Computed values

r2SCAN+U run on BaMn₂Fe₄O₁₁ [Cc] finished: largest atomic moment = 3.95 μB, magnetisation = 0.36 T, lead of parallel spins over the best other order = -150 meV per magnetic atom
r2SCAN meta-GGA run on MnIn₈Ga₇Al₁₆O₄₈ [C2] (remark: the magnetic order is undecided) finished: largest atomic moment = 3.16 μB, magnetisation = 0.05 T, lead of parallel spins over the best other order = 0.0 meV per magnetic atom
r2SCAN meta-GGA run on Ta₅Mo₄Mn [C2/m] finished: largest atomic moment = 2.77 μB, magnetisation = 0.00 T, size of the spin polarisation at Fermi level = 0.00 %, lead of parallel spins over the best other order = -99 meV per magnetic atom
r2SCAN+rVV10 run on Sc₅Ge₂ [C2/c] (remark: the magnetic order is undecided) finished: largest atomic moment = 0.29 μB, magnetisation = 0.00 T, size of the spin polarisation at Fermi level = 0.00 %, lead of parallel spins over the best other order = -3 meV per magnetic atom
r2SCAN meta-GGA run on Co₂Ir [Cm] finished: largest atomic moment = 2.08 μB, magnetisation = 1.39 T, size of the spin polarisation at Fermi level = 46 %, lead of parallel spins over the best other order = 69 meV per magnetic atom
r2SCAN meta-GGA run on Ca₄Ni₃C₄N [C2/m] (remark: the magnetic order is undecided) finished: largest atomic moment = 0.22 μB, magnetisation = 0.00 T, size of the spin polarisation at Fermi level = 0.00 %, lead of parallel spins over the best other order = -1 meV per magnetic atom
r2SCAN meta-GGA run on Rb₂InGe₄As₇ [Amm2] (remark: the magnetic order is undecided) finished: largest atomic moment = 0.05 μB, magnetisation = 0.01 T, size of the spin polarisation at Fermi level = 49 %, lead of parallel spins over the best other order = 2 meV per magnetic atom
r2SCAN+U run on Sc₃MoO₆ [Ia3̄] finished: largest atomic moment = 1.77 μB, magnetisation = 0.00 T, lead of parallel spins over the best other order = -6 meV per magnetic atom